First-principles data

[rev-vdW-DF2] Mo3WS4Se4 [Pm]: calculated electronic band gap = 0.8 eV
[N12-SX] trigonal Rb6TeSe5 [P31m, #157]: calculated electronic band gap = 1.8 eV
[r²SCAN] monoclinic AlInGa2As4 [Pm, #6], superlattice period 1 + 1: calculated electronic band gap = 0.6 eV
[HSE06] tetragonal Cs2PtH2 [I4/mmm, #139]: calculated electronic band gap = 2.3 eV
[evGW@r²SCAN] monoclinic Ir2Sn2SeS [Pc, #7], superlattice period 2 + 2: calculated electronic band gap = 1.2 eV
[HSE06] monoclinic CrWMn2O8 [C2/m, #12], superlattice period 2 + 2: calculated electronic band gap = 1.3 eV
[r²SCAN+rVV10] GeIBr [P3m1], 3 + 3 superlattice: calculated electronic band gap = 1.5 eV
[PBEsol] rhombohedral In2Al2N3P [R3m, #160]: calculated electronic band gap = 0.0 eV